Calculated properties

Formula, Symmetry, Case, Functional, Result
Fe₄Pt₃Pd₂, C2/m, -, BEEF-vdW, DOS within ~0.2 eV of E_F 0.752 states/eV per atom; spin polarization near E_F -58.82 %; maximum atom-resolved spin moment 2.961 μB
Mg2Ni3Si, R-3m, -1% uniaxial strain along [0001], GGA-PBEsol, DOS within ~0.2 eV of E_F 0.378 states/eV per atom; energy relative to the unstrained structure 1.015 meV atom⁻¹; stress along the uniaxial loading direction (positive for tension) -2.499 GPa
CuIrNi₂Al₄, Pmm2, -, r²SCAN, DOS within ~0.2 eV of E_F 0.270 states/eV per atom
Ti₂MoPt, P4/mmm, -, GGA-PBEsol, DOS within ~0.2 eV of E_F 0.710 states/eV per atom; Voigt–Reuss–Hill shear modulus 57.24 GPa; aggregate Young's modulus Y (VRH) 156.9 GPa; c13 135.7 GPa; c33 336.6 GPa; c44 48.42 GPa